Simulation summary

LDA on r2SCAN+rVV10 geometries predicts that a short-circuited W(110)/Hf₀.₅Zr₀.₅O₂(001)/W(110) capacitor with a polar Pca2_1 film (8 cation planes thick, ordered alloy, bcc W strained to fit the film, abrupt single-domain model, polarization counted from cubic fluorite, with 1/6 O removed for each outermost cation at its top interface, at the bottom electrode) (remark: the same calculation in r2SCAN+rVV10 missed its lab check; includes any change in the interface's bonding) has a ferroelectric modulation of the electron barrier height (polarisation away from minus towards the electrode) of -0.44 eV.